Computed values

r²SCAN run on FeSiB (C2/m, #12) finished: bulk modulus B = 213 GPa